According to DFT (r2SCAN), O at the coincidence interface of Cu(111) with O-terminated α-Al2O3(0001) (preferred site, area per solute 0.72 nm², surface cell ratio 13:4, relative rotation 13.9°, residual Al2O3 strain -4.2% / -4.2%) (remark: an idealized interface, with no sites tried inside the Al2O3; the host has moments that may be an artifact) has a distance from the O solute to the nearest Cu atom of 2.02 Å, a Bader charge of solute O of -1.12 e, a Hirshfeld magnetic moment of the O solute of 0.12 μB and a V_Vor(O solute) of 8.6 Å^3.
At the DFT (r2SCAN) level, O solute at the CSL-matched Cu(111)‖Ru(0001) interface (most stable site, 1 solute atom per 0.72 nm² of interface area, commensurate at 13:12 surface cells, rotation 16.1°, ε(Ru) = -2.7% and -2.7%) (remark: an idealized interface, with no sites tried inside the Ru) shows a distance from the O solute to the nearest Cu atom of 2.00 Å, a distance from the O solute to the nearest Ru atom of 2.00 Å, a Bader charge of solute O of -1.05 e and a V_Vor(O solute) of 8.9 Å^3.
According to DFT (r2SCAN), O segregant at the Σ11 (332)[1-10] STGB in fcc Cu (ground-state solute position, one solute per 1.20 nm² of boundary) has a distance from the O solute to the nearest Cu atom of 2.07 Å, a Bader charge of solute O of -1.12 e and a V_Vor(O solute) of 8.9 Å^3.